Calculated properties

Task: estimate the B3LYP-D4/C-PCM result for the second intermediate in the aqueous oxidation of the Ge-Si bond of Ge(SiH3)F2-SiH3 (a cluster model of SiGe) by peracetic acid (3 further explicit waters, etchant at 1 mol/L, multistep oxidation; at this point: with the bond broken and nothing in its place).
Answer: Ge–Si distance to the leaving group 3.109 angstrom

Q: What does r2SCAN-D4//ωB97X-D3(BJ) give for the gas-phase dissociative electron attachment e⁻ + Mo(O)EtCl → MoEtCl⁻ (rearranged) + O (remark: not checked against measurements; a ground state's spin is unsure)?
A: The minimum energy thermochemically required for the reaction at 0 K is 5.31 eV.

Q: What does r2SCAN+rVV10 give for Ca-Sn co-doped wurtzite GaN with 8.33% Ca and 8.33% Sn on the cation sites (no applied stress, one SQS realization with cell contents Ga₄₀Ca₄Sn₄N₄₈)?
A: The mean BEC of N perpendicular to c is -2.67 e and the mean Z*_33 of N (3 ∥ c) is -2.80 e.

Task: estimate the r2SCAN with semicore states result for an O atom (bonded to 2 In and 2 Zn at 1.92 to 2.44 Å) in amorphous In-Zn oxide (In:Zn = 1:1) (defect-free, quenched sample 2) (remark: such values missed their lab check; a learned potential made the glass).
Answer: nuclear quadrupole coupling constant C_Q of ¹⁷O -1.22 MHz

Task: estimate the PBE0-D3(BJ)//ωB97X-D3(BJ) result for gaseous CuCp (name: (cyclopentadienyl)copper) (remark: not checked against measurements; a structure keeps a stray imaginary mode).
Answer: adiabatic electron affinity (AEA) 0.87 eV and vertical detachment energy of the anion 1.20 eV

Task: estimate the rev-vdW-DF2 result for an ordered monolayer of the carboxylic acid C9H18O2 (R-COOH → RCOO* + ½ H2, R = octyl) on pristine (110) facet of W (molecules packed at 4.04 per nm², 2 to a cell) (remark: this kind of calculation missed its lab check; such tilts were far too large; a carboxylate has bent over, and binds through its carbon too).
Answer: mean θ_tilt (tail axis to surface normal) 45 °

Task: estimate the HSE06+rVV10 on r2SCAN+rVV10 geometries result for one Sb atom on free-standing pristine monolayer 1H-WS2 (remark: not checked against measurements; assumes that the spin changes freely).
Answer: energy barrier for passing through the monolayer from the landing site 7.58 eV

Task: estimate the HSE06 on r2SCAN geometries result for a Ga atom (bonded to 4 O; 3.67 Å from the defect) at an O vacancy holding one H (charge +1; as H on metal; the missing O was bonded to 2 In, 1 Ga and 1 Zn; nearest metals In at 2.1 Å, In at 2.2 Å, Ga at 2.2 Å, Zn at 2.6 Å and Zn at 3.6 Å) in amorphous In-Ga-Zn oxide (In:Ga:Zn = 1:3:2) (remark: such values missed their lab check; a learned potential made the glass).
Answer: nuclear quadrupole coupling constant C_Q of ⁷¹Ga 11.6 MHz

Task: estimate the HSE06 result for a pair made of interstitial hydrogen and a carbon-for-nitrogen substitution in beta-Si₃N₄ (P6₃/m, no. 176) (most stable configuration of each charge state) (remark: the pair may not be bound; not checked against measurements).
Answer: change in defect formation energy at -1.5% volumetric strain under hydrostatic deformation, charge state +2, Fermi level at the VBM 98 meV, change in defect formation energy at +1.5% volumetric strain under hydrostatic deformation, charge state +2, Fermi level at the VBM -103 meV, ΔE_form (+2% biaxial strain, (001) plane, q = +2, E_F at VBM) -698 meV, change in defect formation energy at -1% strain under uniaxial stress along [100] for charge state +2, most favorable orientation, Fermi level at the VBM 94 meV and change in defect formation energy at +1% strain under uniaxial stress along [100] for charge state +2, most favorable orientation, Fermi level at the VBM -94 meV

Q: What does transition-state theory on optB88-vdW//r2SCAN+rVV10 give for the reaction O-H* + Mo(PhEt)2 → O-Mo(PhEt)(PhEt·H)* (Mo(PhEt)2 = bis(ethylbenzene)molybdenum) at a full inhibitor layer of acetic acid (bound by AcOH + OH* → C2H3O2* + H2O; 5.4 per nm²) on a-Al₂O₃ with a surface OH coverage of 7.2 per nm² (1.11 nm² surface unit cell, gas-phase pressure of 10 Pa) (remark: not checked against measurements; a spectator ligand has slipped on or left its metal; an unconfirmed saddle; one patch of a glass that a learned potential made; the product can fall back, so it assumes a further step that takes 1 s; the reference layer relaxed to a lower form; the slab has a lower form; with estimated vibrations)?
A: The log10 of the net turnover frequency in s⁻¹ at 150 °C, neglecting competing reactions is -45.1, the log10 of the net turnover frequency in s⁻¹ at 250 °C, neglecting competing reactions is -37.3 and the log10 of the net turnover frequency in s⁻¹ at 350 °C, neglecting competing reactions is -33.6.

Task: estimate the r2SCAN+rVV10//rev-vdW-DF2 result for H loss from CH₂NH₂* to give CH₂NH* and H* on Si-terminated C49-TiSi₂(021) (a axis shortest, b axis longest) (remark: the same calculation in rev-vdW-DF2 missed its lab check; the surface itself rearranges).
Answer: transition-state energy relative to the adsorbed reactant 1.22 eV

Task: estimate the r2SCAN+rVV10 result for the reaction Si-H + H2S → Si-SH + H2 of one molecule with one Si-H bond in amorphous hydrogenated silicon nitride (SiN:H) with 20 atomic percent hydrogen (simulation cell Si₄₄N₆₂H₂₆) (one typical site, r(Si–H) = 1.48 Å, CN of attacked Si = 2 H + 2 N, CN of leaving H = 1 Si) (remark: the glass is a bond-switching model).
Answer: vibrational zero-point term in the reaction energy (starting from the free molecule and the gas-free glass, ending with the by-product as free gas) -0.10 eV

Q: What does r2SCAN with HSE06 band edges give for C on As's site in zinc-blende AlAs (F-43m) (in the growth that favours it most, with chemical potentials relative to the elements of 0 eV for C and -0.87 eV for As) (remark: not checked against measurements)?
A: The defect formation energy of the -1 charge state for E_F at the valence band edge is 2.19 eV and the formation energy ΔE_f with the Fermi level at the center of the bandgap is 1.14 eV.

Task: estimate the r2SCAN result for a freestanding 3.04 nm thick membrane with (100) surface orientation, made of cubic Cu (Fm3̄m, no. 225) (17-layer slab).
Answer: electronic density of states at the Fermi energy, N(E_F) 0.295 states/(eV atom)

Task: estimate the r2SCAN+rVV10 result for the reaction Si-C + NH3 → Si-NH2 + H-C of one molecule with one Si-C bond in a-SiOCN containing 11 at.% H (Si₄₀O₄₀N₁₈C₁₀H₁₄ cell) (at one 1.88 Å bond picked as typical, with the attacked Si bonded to 2 O, 1 N and 1 C, and the leaving C to 2 H and 2 Si at angles of 106°, 106° and 129° to the bond, with the molecule beside it, before it reacts) (remark: the glass is a bond-switching model).
Answer: Bader atomic charge Q of the attacked silicon centre 3.10 e, AIM charge on the departing carbon atom -1.47 e, Bader effective charge of the N atom originating from the molecule -1.19 e and atoms-in-molecules (AIM) net charge of the transferred hydrogen 0.40 e

Q: What does transition-state theory on r2SCAN+rVV10 give for bis(ethylcyclopentadienyl)ruthenium adsorbed on a full inhibitor layer of (dimethylamino)trimethylsilane (bound by SiMe3(NMe2) + H* → SiC3H9* + C2H7N; 2.8 per nm²), less one molecule per cell, on a-SiO₂ with a surface OH coverage of 4.1 per nm² (1.45 nm² periodic slab model) (remark: not checked against measurements; one patch of a glass that a learned potential made; the slab has a lower form; with estimated vibrations)?
A: The Arrhenius activation energy of molecular desorption at 250 °C is 0.65 eV, the log10 of the frequency factor for molecular desorption in s⁻¹ at 250 °C is 18.2, the log10(k_des/s⁻¹) for molecular desorption at 150 °C is 10.5, the log10(k_des/s⁻¹) for molecular desorption at 250 °C is 12.0 and the log10(k_des/s⁻¹) for molecular desorption at 350 °C is 13.0.